DFT results

formula	symmetry	functional	average DOS within approximately ±0.4 eV of the Fermi level [states/eV per atom]
NbSe2	P63/mmc	r2SCAN+D3(BJ)	0.606
Ba6IrPt2	#148	DFT (r2SCAN)	0.632